{"compound": "Fe6Ga2B", "space_group": "P31m", "method": "AM05", "density of states within about 0.4 eV of the Fermi level [states/eV per atom]": 0.736, "spin polarisation near the Fermi level [%]": -44.46, "largest spin moment on one atom [μB]": 2.417}
{"compound": "enargite-type Cu3SbS4", "system": "silicon substituting for copper (SiCu) (site 1 of 2), 1-in-12 replacement", "method": "DFT-r2SCAN", "density of states within about 0.4 eV of the Fermi level [states/eV per atom]": 0.430}
{"compound": "Nb3W3Mo2", "space_group": "Immm", "system": "neutral interstitial nitrogen atom (N_i), 32 atoms/cell", "method": "r2SCAN+D3(BJ)-ATM", "density of states within about 0.4 eV of the Fermi level [states/eV per atom]": 0.462}
{"compound": "Ba2Au7Sn", "space_group": "P-4m2", "system": "Zn substituting for Sn, 1 in 4", "method": "r2SCAN+SOC", "density of states within about 0.4 eV of the Fermi level [states/eV per atom]": 0.343}
{"compound": "Ba4Au5Ge3", "space_group": "Cm", "system": "neutral antisite gold on the germanium sublattice (AuGe) (next to 2 Au and 1 Ge), 36 atoms/cell", "method": "WC", "density of states within about 0.4 eV of the Fermi level [states/eV per atom]": 0.420}
{"compound": "Nb2NiSi2", "space_group": "Immm", "system": "vanadium substituting for niobium, 12.5% V substitution", "method": "DFT-PBEsol", "density of states within about 0.4 eV of the Fermi level [states/eV per atom]": 0.387}
{"compound": "SrPdAg", "space_group": "Imma", "method": "DFT-PBEsol", "density of states within about 0.4 eV of the Fermi level [states/eV per atom]": 0.325, "shear modulus (Hill average) [GPa]": 30.98, "Young's modulus (Hill average) [GPa]": 81.82, "Poisson's ratio (Hill average)": 0.321, "longitudinal speed of sound in a polycrystal [km/s]": 3.839, "transverse speed of sound in a polycrystal [km/s]": 1.972}
{"compound": "La3Ru2Sn7", "space_group": "P2/m", "method": "DFT-r2SCAN", "density of states within about 0.4 eV of the Fermi level [states/eV per atom]": 0.588}